Simulation summary

Task: estimate the DFT-r2SCAN result for MnFe2Pd9 (P4/mmm, tetragonal).
Answer: worst-axis resistivity scaling figure of merit ρ_0 × λ 14.0 ×10⁻¹⁶ Ω m² and spin polarization of the current 46 %

Task: estimate the r2SCAN+rVV10 result for C10H12MnO4P (P-1, triclinic).
Answer: effective mass of electrons 14.00 m₀